Computed values

| Crystal | Symmetry | Case | Method | Remark | Formation energy [eV] |
|---|---|---|---|---|---|
| ordered NaMg$_{0.5}$Zn$_{0.5}$As | P$\bar{4}$m2 | H$_{i}^{0}$ center, biaxially strained by -2% in the (001) plane, supercell of 24 atoms, pure-element chemical potentials | DFT (PBEsol) | - | 1.3 |
| PdSeS | Pca2$_1$ | V$_{Pd}^{0}$ center, pure-element reservoirs, 24-atom supercell | DFT (PBE) | doubtful: it relaxed to a cell whose proportions differ from the given one's by over 8% | 1.9 |
| BiSbSeTe2 | P1 | neutral Te vacancy (site 3 of 4), 30-atom cell, from the pure elements | DFT (PBE) | doubtful: it includes the strain energy of another functional's geometry | 1.1 |
| ordered InAs$_{0.25}$P$_{0.75}$ | P$\bar{4}$3m | V$_{P}^{0}$ center, pure-element reservoirs, 32-atom supercell | PET-OMat-S+D3(BJ) (machine-learned potential) | - | 2.1 |
| ordered Mg$_{0.5}$Zn$_{0.5}$Ga$_2$O$_4$ | F$\bar{4}$3m | V$_{Ga}^{0}$ center, pure-element reservoirs, 28-atom supercell | DFT (PBE) | - | 8.7 |
| ordered Cd$_{0.5}$Zn$_{0.5}$In$_2$O$_4$ | F$\bar{4}$3m | V$_{In}^{0}$ center, pure-element reservoirs, 28-atom supercell | DFT (PBEsol) | - | 8.5 |
| Li$_4$Pt$_3$Pd$_3$B$_2$ | P2$_1$ | V$_{B}^{0}$ center (site 1 of 2), pure-element reservoirs, 24-atom supercell | DFT-LDA | doubtful: it includes the strain energy of another functional's geometry | 1.3 |
| hexagonal graphite (C) | - | F$_{i}^{0}$ center, pure-element reservoirs, 48-atom supercell | vdW-DF-C09 | doubtful: it includes the strain energy of another functional's geometry | 0.1 |
| ordered InTe$_{0.5}$Se$_{0.25}$S$_{0.25}$ | P3m1 | Te$_{In}^{0}$ center (site 1 of 4), pure-element reservoirs, 32-atom supercell | PBE+D3(BJ) | - | 2.1 |
| tetragonal GeO$_2$ | - | V$_{O}^{0}$ center, 24-site supercell, μ_O at the O-rich limit | SevenNet-0 (machine-learned potential) | - | 4.7 |
| MgO | Fm-3m | neutral Mg vacancy, 54-atom cell, Mg-rich | PET-OMat-S+D3(BJ) (machine-learned potential) | - | 8.6 |
| CsCu$_2$I$_3$ | Cmcm | Cs$_{i}^{0}$ center, pure-element reservoirs, 24-atom supercell | r2SCAN meta-GGA | doubtful: it includes the strain energy of another functional's geometry | 0.2 |
| Ti$_2$ZrSSe$_5$ | P3m1 | S$_{Se}^{0}$ center (site 4 of 5), pure-element reservoirs, 36-atom supercell | r2SCAN+rVV10 | doubtful: it includes the strain energy of another functional's geometry | -0.4 |
| Ni$_2$B | I4/mcm | V$_{B}^{0}$ center, 24-site supercell, μ_B at the B-rich limit | PET-MAD-S 1.6 (machine-learned potential) | - | 1.2 |
| ordered AlP$_{0.25}$As$_{0.5}$Sb$_{0.25}$ | P$\bar{4}$2m | As$_{Sb}^{0}$ center, pure-element reservoirs, 64-atom supercell | PET-MAD-S 1.6+D3(BJ) (machine-learned potential) | - | -1.0 |
| HfSnO$_4$ | Cmmm | Li$_{i}^{0}$ center, pure-element reservoirs, 24-atom supercell | MACE-MPA-0 (machine-learned potential) | - | -1.0 |